Compound & Symmetry & Theory & Remark & Result \\
\hline
tetragonal Fe$_{5}$GaGe$_{2}$ & No. 139 & PBEsol & - & electronic DOS in a window of about ±0.4 eV centered on the Fermi energy 0.831 states/eV per atom; spin polarisation of the electronic states near the Fermi level 4.93 %; largest atomic spin magnetic moment 2.358 Bohr magnetons \\
monoclinic Y$_{3}$LuW$_{4}$N$_{12}$ & No. 5 & r2SCAN & doubtful & electron band mass 1.04 m_e \\